[r²SCAN] ScGaSiO5 [P-1]: calculated Eg (direct) = 4.48 eV
[diffusion Monte Carlo on cohesion (with LDA's fixed nodes)] silicon(IV) selenide [No. 122]: diffusion Monte Carlo cohesive energy = 3.79 eV atom⁻¹ [expt.: SiSe2 (phase not stated): cohesive energy = 3.61 eV per atom (heats of formation)]
[r²SCAN+rVV10] LaAg3SnO5 [P1]: net spin moment = 0.00 μ_B/atom
[r²SCAN] Cu4GeO4 [Immm]: calculated Eg (direct) = 0.96 eV
[HSE] CsKSe [No. 62]: calculated E_gap = 3.06 eV
[r²SCAN+rVV10] Au2MoS4 [Pm]: net spin moment = 0.00 μ_B/atom
[r²SCAN+rVV10] TiAlAs2 [Pnnm]: crystallographic density Dx = 4.72 g/cc, energy relative to competing phases = 85 meV atom⁻¹, E_coh = 4.46 eV atom⁻¹, electronic DOS g(EF) = 0.31 per eV per atom
[GGA-PBEsol] ZrTiMn4 [P63mc]: cell volume per atom = 13.0 A^3/atom
[PBEsol+DMFT at 600 K with a fixed double counting, paramagnetic] Mg₃TiPd₄SbTe₃ [No. 215], double counting: fixed, bands: pbesol, kelvin: 600: paramagnetic DMFT band gap = 0.0 eV, ratio of the DMFT effective mass to the band mass = 1.70, Sommerfeld constant per formula unit calculated within DMFT = 21.5 mJ/(mol K²), maximum persistent local magnetic moment along one axis in the paramagnetic state (DMFT) = 1.00 Bohr magnetons, largest equal-time local moment ⟨m_z²⟩^(1/2) from dynamical mean-field theory (DMFT) = 1.78 Bohr magnetons
[r²SCAN+U] NaFe₄In₂SbO₁₂ [No. 14]: formation enthalpy = -1.77 eV atom⁻¹
[BEEF-vdW against the same mixture relaxed again] Ta2RhZn [P4/nmm], compare: mixture: reaction energy for formation from competing phases with the BEEF-vdW functional = -13 meV atom⁻¹
[HSE] KCrTe₂ [No. 227]: calculated E_gap = 0.48 eV